Calculated properties

Within hybrid DFT (HSE06), FrYbCl₃ (Pm3̄m) is found to have a computed least direct gap of 2.90 eV, a computed band gap with spin-orbit coupling of 2.26 eV and a computed least direct gap with spin-orbit coupling of 2.26 eV.

Within hybrid DFT (HSE06), C5H6O2 (P212121) is found to have a computed least direct gap of 3.85 eV and a computed band gap with spin-orbit coupling of 3.82 eV.